Calculated properties

With r²SCAN, we obtain for Al$_6$Lu$_{17}$O$_{36}$Os (P1) a theoretical electronic band gap of 1.12 eV. Calculations on Ho5Co2Bi (I4/mcm) with r2SCAN+rVV10 yield a {001} Wulff area fraction of 21.3 %. Calculations on a (010)-oriented surface of FePrSi$_2$ (Cmcm) with r²SCAN yield a hydrogen adsorption energy calculated with the r²SCAN functional of -0.39 eV, a nitrogen adsorption energy calculated with the r²SCAN functional of -0.68 eV and an E$_{ads}$(H) − E$_{ads}$(N) (r2SCAN) of 0.29 eV. Calculations on Ag$_2$HgS$_3$SeSi (Cm) with a search for surface states (r2SCAN) (remark: may differ on a face or cut of like energy) yield a theoretical energy depth to which empty surface states extend into the bandgap of 0.00 eV, a theoretical band gap narrowing due to occupied surface states of 0.01 eV and a theoretical energy range of the band gap covered by surface states of 0.01 eV. Calculations on the (100) surface of ScCoAl (Amm2) with r²SCAN (remark: on the Sc side of (100), with the saddle 0.08 eV below the gas) yield a r2SCAN NH$_3$(g) dissociative chemisorption barrier of 0.00 eV. Calculations on CoZr32Te31 (Cm) with r²SCAN (remark: the magnetic order is undecided) yield a max. atomic moment of 1.39 μ_B, a magnetization of 0.00 T, an absolute spin polarisation at the Fermi level of 13 % and a lowest energy among non-FM spin configurations, referenced to FM of 1 meV per magnetic atom. With r²SCAN, we obtain for Cu$_9$KSi$_4$ (I4/mcm) a bulk modulus B of 127 GPa. Calculations on AsIr$_3$Se$_7$ (R3) with r2SCAN+rVV10 yield a theoretical min. direct gap of 1.12 eV. Calculations on Hf$_4$LiN$_5$ (I4/m) with r²SCAN yield a magnetic moment per atom of 0.00 Bohr magnetons per atom. With the study of a defect (r2SCAN, along one configuration coordinate), we obtain for arsenic replacing tungsten (As$_{\mathrm{W}}$) in tungstic oxide (Pbcm) a full width at half maximum of the defect emission at room temperature of 0.72 eV and a Huang-Rhys factor of the defect of 22.1. Calculations on GaLiMo$_2$O$_8$ (P$\bar{1}$) with r²SCAN yield a degree of elongation of the equilibrium particle shape of 1.408, a degree of flatness of the equilibrium particle shape of 1.3, a relative area of the most exposed facet family in the Wulff construction of 25 %, an average surface energy of the equilibrium crystal shape of 0.37 J/m2, a formation energy at a particle size of 5 nm of -2.113 eV per atom and a Wulff crystal sphericity of 0.86. Calculations on InNb2S4 (Imm2) with r2SCAN+rVV10 yield a modulus of elasticity in shear of 30 GPa and a Young modulus of 74 GPa.